Computed values

[r2SCAN] FePt2Zr (I4/mmm, #139): lightness (L*) = 79, a* coordinate in CIELAB color space = 2, CIELAB b* = 1, chroma in the CIE L*a*b* colour space = 2
[r2SCAN] CdGe2Yb2 (P4/mbm, #127): lightness (L*) = 71, a* coordinate in CIELAB color space = 7, CIELAB b* = -3, chroma in the CIE L*a*b* colour space = 8
[r2SCAN] Y2GeSi (Pmc21): lightness (L*) = 71, a* coordinate in CIELAB color space = -2, CIELAB b* = -2, chroma in the CIE L*a*b* colour space = 3
[r2SCAN] K2Mg5Pb3 (I4/mmm, #139): lightness (L*) = 79, a* coordinate in CIELAB color space = 0.00, CIELAB b* = -2, chroma in the CIE L*a*b* colour space = 2
[r2SCAN] LaRuY (P21/c, #14): lightness (L*) = 76, a* coordinate in CIELAB color space = 0.00, CIELAB b* = -1, chroma in the CIE L*a*b* colour space = 1
[r2SCAN] AuCZr2 (Cmcm, #63): lightness (L*) = 73, a* coordinate in CIELAB color space = 1, CIELAB b* = 2, chroma in the CIE L*a*b* colour space = 3
[r2SCAN] Hf3Ir2Rh (P4/mmm, #123): lightness (L*) = 74, a* coordinate in CIELAB color space = 13, CIELAB b* = 15, chroma in the CIE L*a*b* colour space = 20
[r2SCAN] In3Mg3NiRh2 (P-62m, #189): lightness (L*) = 80, a* coordinate in CIELAB color space = 3, CIELAB b* = 8, chroma in the CIE L*a*b* colour space = 8
[r2SCAN+rVV10] Ba2CuNRh (P4/mmm, #123): lightness (L*) = 75, a* coordinate in CIELAB color space = 0.00, CIELAB b* = 0.00, chroma in the CIE L*a*b* colour space = 0.00
[r2SCAN] MgPd6Te2 (P-62m, #189): lightness (L*) = 80, a* coordinate in CIELAB color space = -3, CIELAB b* = 5, chroma in the CIE L*a*b* colour space = 6
[r2SCAN] In5S8 (F-43m, #216): lightness (L*) = 52, a* coordinate in CIELAB color space = -1, CIELAB b* = -3, chroma in the CIE L*a*b* colour space = 3
[r2SCAN] CaCo4Si6 (I-42m): lightness (L*) = 74, a* coordinate in CIELAB color space = 1, CIELAB b* = -3, chroma in the CIE L*a*b* colour space = 3
[r2SCAN] LaMg2PtAu (I4mm): lightness (L*) = 84, a* coordinate in CIELAB color space = -3, CIELAB b* = 16, chroma in the CIE L*a*b* colour space = 16
[r2SCAN] Al11LaRh (C2/m, #12): lightness (L*) = 88, a* coordinate in CIELAB color space = 1, CIELAB b* = 3, chroma in the CIE L*a*b* colour space = 3
[r2SCAN] Y2Ni4As3P (P-4m2): lightness (L*) = 76, a* coordinate in CIELAB color space = -2, CIELAB b* = 1, chroma in the CIE L*a*b* colour space = 2
[r2SCAN] FeRu4V3 (R-3m, #166): lightness (L*) = 82, a* coordinate in CIELAB color space = 1, CIELAB b* = -2, chroma in the CIE L*a*b* colour space = 2
[r2SCAN] Al8GaRh2 (C2/m, #12): lightness (L*) = 82, a* coordinate in CIELAB color space = 1, CIELAB b* = -2, chroma in the CIE L*a*b* colour space = 3
[r2SCAN] NiPdS2 (P-4m2): lightness (L*) = 74, a* coordinate in CIELAB color space = -1, CIELAB b* = 2, chroma in the CIE L*a*b* colour space = 2
[r2SCAN] AlPd2Zr (P4/mmm, #123): lightness (L*) = 79, a* coordinate in CIELAB color space = -2, CIELAB b* = 22, chroma in the CIE L*a*b* colour space = 22
[r2SCAN] CrPt6W (P4/mmm, #123): lightness (L*) = 82, a* coordinate in CIELAB color space = 0.00, CIELAB b* = -2, chroma in the CIE L*a*b* colour space = 2
[r2SCAN] Mg8Ag2Al (Imm2): lightness (L*) = 93, a* coordinate in CIELAB color space = 0.00, CIELAB b* = -1, chroma in the CIE L*a*b* colour space = 1
[r2SCAN] Y2Ir7 (R-3m): lightness (L*) = 84, a* coordinate in CIELAB color space = 0.00, CIELAB b* = 6, chroma in the CIE L*a*b* colour space = 6
[r2SCAN] Hf4Ir3Zn (I4/mmm, #139): lightness (L*) = 73, a* coordinate in CIELAB color space = 7, CIELAB b* = 6, chroma in the CIE L*a*b* colour space = 10
[r2SCAN] B13CoLu4 (P4/mnc, #128): lightness (L*) = 72, a* coordinate in CIELAB color space = 0.00, CIELAB b* = 9, chroma in the CIE L*a*b* colour space = 9